{"formula": "monoclinic TlAgCd2Cl8", "sg": "No. 10", "xc": "r2SCAN+rVV10", "energy separation between the two highest valence bands [eV]": 0.01}
{"formula": "AuSc3O6", "sg": "P-1", "xc": "r2SCAN meta-GGA", "energy separation between the two highest valence bands [eV]": 0.41}
{"formula": "triclinic C8H18BrNO2SZn", "sg": "No. 2", "xc": "r2SCAN+rVV10", "energy separation between the two highest valence bands [eV]": 0.09}
{"formula": "orthorhombic silicon dioxide (SiO2)", "sg": "No. 19", "xc": "r2SCAN meta-GGA", "energy separation between the two highest valence bands [eV]": 0.00}
{"formula": "monoclinic CaY2Se2S2", "sg": "No. 10", "xc": "r2SCAN+rVV10", "energy separation between the two highest valence bands [eV]": 0.05}
{"formula": "LiAg2(BF4)F2", "sg": "P1", "xc": "r2SCAN meta-GGA", "energy separation between the two highest valence bands [eV]": 0.39}
{"formula": "trigonal NaPbScCl6", "sg": "No. 163", "xc": "r2SCAN+rVV10", "energy separation between the two highest valence bands [eV]": 0.00}
{"formula": "C10H9NO4", "sg": "P-1", "xc": "r2SCAN+rVV10", "energy separation between the two highest valence bands [eV]": 0.27}
{"formula": "orthorhombic K2NaGaO3", "sg": "No. 67", "xc": "r2SCAN meta-GGA", "energy separation between the two highest valence bands [eV]": 0.00}
{"formula": "monoclinic Cu2HgI3Br", "sg": "No. 8", "xc": "r2SCAN+rVV10", "energy separation between the two highest valence bands [eV]": 0.00}
{"formula": "monoclinic Sr2LaAgSe4", "sg": "No. 10", "xc": "r2SCAN+rVV10", "energy separation between the two highest valence bands [eV]": 0.17}
{"formula": "triclinic C28H34N4O2", "sg": "No. 2", "xc": "r2SCAN+rVV10", "energy separation between the two highest valence bands [eV]": 0.00}
{"formula": "cubic Fr2TlInCl6", "sg": "No. 225", "xc": "r2SCAN+rVV10", "energy separation between the two highest valence bands [eV]": 1.16}
{"formula": "cubic Zr3Pd3Bi4", "sg": "No. 220", "xc": "r2SCAN meta-GGA", "energy separation between the two highest valence bands [eV]": 0.00}
{"formula": "rhombohedral Cs4PrAc3S8", "sg": "No. 166", "xc": "r2SCAN+rVV10", "energy separation between the two highest valence bands [eV]": 0.00}
{"formula": "monoclinic Y2SnS4", "sg": "No. 12", "xc": "r2SCAN+rVV10", "energy separation between the two highest valence bands [eV]": 1.34}